Calculated properties

- PI3, two-dimensional structure: DFT-HSE06 ionization energy 6.54 eV
- WMoS2Te2, sheet, +4.8% biaxial strain in its plane: DFT-r2SCAN ionization energy 5.24 eV
- InS, two-dimensional structure, with the lattice vectors of InSe: DFT-HSE06 ionization energy 6.64 eV
- HfSeTe, sheet, +1.5% biaxial strain in its plane: DFT-r2SCAN (remark: doubtful) ionization energy 5.15 eV